| compound | symmetry | case | method | result |
|---|---|---|---|---|
| Y3Te4 | R-3m | - | r2SCAN+rVV10 | bulk modulus 32 GPa |
| ZnCd2MgSb4 | Pc | temperature: 600, bands: hse06, carriers: holes, doping: 19 | strained cells' stresses (r2SCAN) | longitudinal modulus, as AMSET was given it 77 GPa |